Calculated properties

Within B1WC, Ba$_{3}$Au$_{2}$Cd$_{2}$As$_{4}$ [P$\bar{3}$m1, No. 164] is found to have a volume of 27 A^3/atom.
Within r2SCAN+D3(BJ), ZnAu$_{2}$GeS$_{2}$Se$_{2}$ [C2, No. 5] (remark: doubtful: it includes the strain energy of another functional's geometry) is found to have a formation energy of -0.4 eV atom⁻¹.
CoNi$_{2}$CuAl$_{4}$ [Pmmm, No. 47] was studied in r²SCAN, where its total EPC strength λ equals 0.307 and its electron mean free path λ (300 K) equals 11.44 nm.
TiCu$_{2}$Ga [P4/mmm, No. 123] was studied in HSE (remark: doubtful: it relaxed to a cell whose proportions differ from the given one's by over 8%), where its density of states within about 0.2 eV of the Fermi energy equals 0.690 states/eV per atom, its Fermi-surface average of v$_{F}$ equals 3.905 10⁵ m/s, its shear modulus (VRH average) equals 45.09 GPa, its Hill Young's modulus E$_{H}$ equals 120.4 GPa, its C$_{11}$ equals 157.3 GPa and its C$_{12}$ equals 130.9 GPa.